Simulation summary

Crystal; Case; Method; Remark; Result
amorphous InGaZnO4 of low density (5.53 g/cm³); "Ga atom (bonded to 4 O; 3.91 Å from the defect) at interstitial H (charge +1; as a hydroxyl; nearest metals In at 2.6 Å, In at 2.6 Å, Ga at 2.8 Å, Zn at 3.1 Å and In at 3.1 Å)"; DFT (r2SCAN); "not checked against measurements; a learned potential made the glass; includes a lasting rearrangement of the glass; without the cell's charged background, about 0.2 eV higher per unit of positive charge; with the core hole its sign may differ"; "Ga 1s binding energy shift in the initial-state approximation, relative to the Ga mean in the pristine film 0.19 eV; initial-state chemical shift of the Ga 1s XPS binding energy from the same atom's defect-free value -0.06 eV"
otherwise uncovered silicon (001) surface with 2×1 periodicity; "reaction SiHCl2* → SiHCl* + Cl* (decomposition of an adsorbed fragment; the group's Cl moves to a surface Si atom that is three or more bonds from its site, and its Si atom bonds to a surface Si atom that is two bonds from its site) at the two atoms of one dimer (Si-SiHCl2 and Si-H), surface cell area 2.36 nm²"; r2SCAN+rVV10; -; "transition-state interatomic distance of the Cl–Si bond made in the reaction 2.27 Å; R(Si-Si) in the transition-state geometry, new bond 3.14 Å; d(Si–Cl) at the TS (bond cleaved) 2.55 Å; lower bound on the magnitude of the imaginary frequency at the transition state 187 1/cm"
amorphous InGaZnO_x (In/Ga/Zn molar ratio 1/1/4); "Ga atom (neighbours O at 1.80, 1.80, 1.82 and 1.92 Å; nearest metal Zn at 2.91 Å; 2.46 Å from the defect) at interstitial H (charge +1; as a hydroxyl; nearest metals Ga at 2.5 Å, Zn at 2.5 Å, Zn at 2.5 Å, Zn at 2.6 Å and Zn at 2.9 Å)"; LAK on r2SCAN geometries; "such values missed their lab check; a learned potential made the glass"; "C_Q(⁷¹Ga) 13.1 MHz; electric-field-gradient (EFG) asymmetry η 0.66"
the reaction Ru(C2H5)Cp(CO)2* + O* → Ru(cyclo[CCHCHCHCH])(C2H5)(CO)2* + OH* on Ru(0001); -; rev-vdW-DF2; -; "C–H distance in the transition state, breaking bond 1.41 Å; H–O distance in the transition state, forming bond 1.25 Å; absolute value of the transition-state imaginary frequency, frozen slab 1347 1/cm; net adsorbate charge at the transition state from Bader analysis -1.65 e; change in forward activation energy on including zero-point energy -0.19 eV"
amorphous Ga-Zn oxide (Ga:Zn = 1:1); "Zn atom (bonded to 4 O; 2.62 Å from the defect) at interstitial H (charge -1; as H on metal; nearest metals Zn at 1.6 Å, Ga at 2.6 Å, Zn at 2.6 Å, Zn at 3.0 Å and Ga at 3.1 Å)"; LAK on r2SCAN geometries; "such values missed their lab check; a learned potential made the glass; usually not the lowest form at this charge"; ⁶⁷Zn quadrupolar coupling constant C_Q 14.8 MHz
fluorine–iodine neutral-atom pair in isolation; spin treatment: unrestricted, state: lowest found; scalar-relativistic r2SCAN; -; "⟨S²⟩(R = 0.2 Å) 2.00; ⟨S²⟩(R = 0.25 Å) 2.00; ⟨S²⟩(R = 0.3 Å) 0.00; ⟨S²⟩(R = 0.35 Å) 0.00; ⟨S²⟩(R = 0.4 Å) 0.00; ⟨S²⟩(R = 0.45 Å) 0.00"
elementary step *SiIOC(CH3)(CHC(CH3)(O)) → *acac + *SiI over IrSi(011) (Si-terminated, cell with b < a < c); acac: acetylacetonate; rev-vdW-DF2; "not checked against measurements; an adsorbate has partly split"; reaction energy at infinite separation of the adsorbed species 0.73 eV
Ir cluster with 2 atoms on Ag(111); unreacted with the surface; DFT-PBEsol; the same calculation in r2SCAN+rVV10 missed its lab check; energy of the heaped or upright form less the flat-lying form 1.69 eV
substitutional N on the O site in amorphous In-Zn-O (In:Zn = 1:2); O site originally coordinated by two Zn (1.95, 2.03 Å) and two In (2.12, 2.51 Å), Fermi level at the CBM, relative to ½N2 and ½O2; hybrid DFT (HSE06); "a learned potential made the glass; not checked against measurements, and a related check on crystals missed; a single hole may be bound too weakly; one site in one model"; defect formation energy E^f[X^q] for q = 0 4.66 eV
M-phase (P21/c) ZrO2 (011) film with 8 layers of metal ions and vacuum on both sides; 1 NH3 adsorbed on each surface per 38 Å² cell; r2SCAN+rVV10; not checked against measurements; "cation interlayer distance d_1,2, counted from the surface and averaged over the two sides of the slab 1.425 Å; cation interlayer distance d_2,3, counted from the surface and averaged over the two sides of the slab 2.206 Å; cation interlayer distance d_3,4, counted from the surface and averaged over the two sides of the slab 1.533 Å; cation interlayer distance d_4,5, counted from the surface and averaged over the two sides of the slab 2.163 Å"
4H-SiC(0001), with one OH on each top Si atom; "surface O atom (bonded to H and Si; accepting an H bond from O, donating an H bond to O; level with the surface's top heavy atom; one of 12 alike)"; r2SCAN on r2SCAN+rVV10 geometries; an idealized termination; "ground-state partial charge on O from Bader analysis -1.46 e; q_Bader(O) with the core hole (hole charge included) -1.04 e"
Cl(ads) on Mo(110) predosed with O to 10.7 atoms per nm²; 1.12 nm² surface supercell; r2SCAN+rVV10//rev-vdW-DF2; "the same calculation in rev-vdW-DF2 missed its lab check on clean surfaces; the layer has a lower arrangement that the search missed"; "adsorption energy (negative values indicate binding) -4.11 eV; adsorption energy difference from the bare surface (positive if weaker) 0.46 eV"